First-principles data

CrBaN2 in Cmce, #64
functional: r²SCAN
mass per unit volume: 5.56 g cm⁻³
energy relative to competing phases: 29 meV/atom
E_coh: 4.75 eV per atom
electronic density of states at the Fermi level N(EF): 0.21 per eV per atom

Pt13B2 in P-1, #2
functional: LDA
mass per unit volume: 19.34 g cm⁻³
energy relative to competing phases: 68 meV/atom
electronic density of states at the Fermi level N(EF): 0.58 per eV per atom

CdY3N in Imma, #74
functional: r²SCAN
mass per unit volume: 5.85 g cm⁻³
energy relative to competing phases: -57 meV/atom
E_coh: 4.65 eV per atom
electronic density of states at the Fermi level N(EF): 0.13 per eV per atom

chalcopyrite SnBeAs2
functional: r²SCAN+rVV10
mass per unit volume: 5.23 g cm⁻³
energy relative to competing phases: -77 meV/atom
E_coh: 3.61 eV per atom